DFT results

1. sodium aluminum silicide NaAlSi (P4/nmm, No. 129), (100)-oriented surface, film 6.1 angstroms in thickness: AM05 E_vac − E_F 3.50 eV
2. ordered In0.4Al0.6Sb (Cm, No. 8), neutral indium vacancy (V(In)) (site 1 of 2), 30-site supercell, all Δμ = 0 relative to the elemental phases: r²SCAN+D4 (remark: doubtful: it includes the strain energy of another functional's geometry) energy of formation 2.93 eV
3. ZrMoS3Te (P3m1, No. 156), iodine dopant on a sulfur site (I(S)) (site 3 of 6), 5.56% I substitution: PBE+D3(BJ) a-axis length 3.445 Å, lattice constant c 24.87 Å, mean distance between the dopant and its 3 nearest neighbours 2.787 Å, volume change per atom 2.033 %
4. GaSc4Al2N7 (I4mm): GGA-PBE a-axis length 3.129 Å, lattice constant c 30.18 Å